1. RhPdAgSn [F-43m]: r²SCAN average volume per atom 16.3 Å^3/atom
2. Ga2Mg3 [P4/mbm]: r²SCAN G-modulus 23.7 GPa, modulus of elasticity 61.8 GPa, negative ratio of transverse to axial strain 0.30, calculated density 3.56 g/cc, bulk modulus (K) 50.9 GPa, universal elastic anisotropy index 1.3
3. KTlSnSe2 [C2/m]: r2SCAN+rVV10 computed band gap Eg 1.07 eV
4. In3CoTi12 [P4/mmm]: r²SCAN principal EFG component Vzz at the Co site 4.19 ×10²¹ V/m², Co quadrupolar asymmetry parameter ηQ 0.00, unsigned quadrupole coupling constant (QCC) of Co 42.5 MHz, highest-frequency Co NQR line 9.11 MHz
5. MnNb2Ta [I4/mmm]: r²SCAN principal EFG component Vzz at the Ta site 4.79 ×10²¹ V/m², Ta quadrupolar asymmetry parameter ηQ 0.00, unsigned quadrupole coupling constant (QCC) of Ta 367 MHz, highest-frequency Ta NQR line 78.7 MHz, principal EFG component Vzz at the Mn site -3.29 ×10²¹ V/m², Mn quadrupolar asymmetry parameter ηQ 0.00
6. Ca3P2O8 [Amm2]: r²SCAN energy above the convex hull 89 meV/atom, cohesive energy (E_coh) 5.80 eV per atom, calculated density 2.94 g/cc [observed: Ca3P2O8 (phase not stated): cohesive energy = 7278 kJ/mol, or 5.8024 eV per atom (298 K, enthalpy of atomisation at 298.15 K); Ca3P2O8 (β, R3c): density = 3.14 g/cm³]
7. Zn12Pd3Ni [P4/mmm]: r²SCAN distance between the nearest nickel and zinc atoms 2.59 angstrom, dNN(Zn–Zn) 2.59 angstrom, distance between the nearest palladium and zinc atoms 2.68 angstrom
8. CaN2 [I4/mmm]: r²SCAN interband absorption onset energy 0.48 eV, plasmonic figure of merit −ε′/ε″ at 633 nm 0.97, opaque-surface solar absorptance α_sol 48 %, T_vis of a 10 nm film 49 %, width of the hyperbolic region 0.51 eV, average interband ε₂ between 800 and 2500 nm 17
9. RbInBr2 [P4/mmm]: r2SCAN+rVV10 formation energy from the elements -1.32 eV per atom
10. TlCdPr [P63/mmc]: r²SCAN 6p-projected electron count per Tl site in the occupied bands 2.8, centre of gravity of the occupied Tl 6p states with respect to the Fermi energy -1.82 eV
11. C8H24Cl2N4 [P21/c]: r2SCAN + SOC spin-orbit-induced spin splitting in the valence band 0.00 meV, valence-band spin-splitting coefficient α 0.00 eV Å, energy separation of the spin-split conduction bands 0.00 meV, conduction-band spin-splitting coefficient α 0.00 eV Å
12. Al2InLa3 [P-3m1]: r²SCAN width of the hyperbolic region 0.00 eV, average interband ε₂ between 800 and 2500 nm 38
13. Al4GaPd3Sr2 [P-4m2]: r²SCAN principal EFG component Vzz at the Sr site 2.36 ×10²¹ V/m², Sr quadrupolar asymmetry parameter ηQ 0.61, unsigned quadrupole coupling constant (QCC) of Sr 17.4 MHz, highest-frequency Sr NQR line 2.81 MHz, principal EFG component Vzz at the Ga site -5.56 ×10²¹ V/m², Ga quadrupolar asymmetry parameter ηQ 0.00
14. Pt4Rh5Fe [P4/mmm]: r²SCAN Fermi-level DOS including spin-orbit effects 1.36 per eV per atom, cohesive energy including spin-orbit coupling 5.21 eV per atom
15. URb3O4 [Cmmm]: r2SCAN+U shifted to the HSE06 gap direct absorption onset at α = 1 μm⁻¹ 4.24 eV, computed absorption onset relative to the band gap 1.44 eV, direct absorption onset at α = 10 μm⁻¹ 5.10 eV, absorption coefficient at 589 nm from direct transitions 0.00 per μm, theoretical maximum power conversion efficiency of a 0.5 μm thick solar cell from direct absorption 0.5 %
16. C12H17BO4S [P-1]: r2SCAN+rVV10 formation energy from the elements -0.34 eV per atom
17. Zn5Ga2Al12 [Immm]: r²SCAN CIELAB lightness 93, CIELAB a* -2, CIELAB yellow-blue coordinate b* -3, chroma C* 3
18. Hf6AlN [R-3]: r²SCAN average interband ε₂ between 800 and 2500 nm 35
19. Cs2Co3S4 [Ibam]: r²SCAN avg. Bader vol. (Cs) 34.2 Å³, avg. Bader vol. (Co) 12.8 Å³, avg. Bader vol. (S) 28.5 Å³
20. CsRb2YF6 [C2/m]: r2SCAN + SOC spin-orbit-induced spin splitting in the valence band 0.00 meV, valence-band spin-splitting coefficient α 0.00 eV Å, energy separation of the spin-split conduction bands 0.00 meV, conduction-band spin-splitting coefficient α 0.00 eV Å
21. WHgCl4 [P-1]: r2SCAN+U+rVV10 magnetization M 0.00 μB/atom
22. Ga8Pd4Sr [I4/mmm]: r²SCAN resistivity–mean free path product along the worst axis 24.1 ×10⁻¹⁶ Ω m²
23. Zn3Au2Ag [Cmmm]: r²SCAN interband part of Im ε(ω) at a photon energy of 0.5 eV 96, interband part of Im ε(ω) at a photon energy of 0.75 eV 29, interband part of Im ε(ω) at a photon energy of 1 eV 13, interband part of Im ε(ω) at a photon energy of 1.25 eV 7.0, interband part of Im ε(ω) at a photon energy of 1.5 eV 5.2, interband part of Im ε(ω) at a photon energy of 2 eV 8.8
24. Rh7La4As6 [Im-3m]: r²SCAN plasma energy ħω_p 2.34 eV, square root of the mean-square Fermi velocity 2.65 ×10⁵ m/s, product of electrical resistivity ρ and carrier mean free path λ 25.0 ×10⁻¹⁶ Ω m²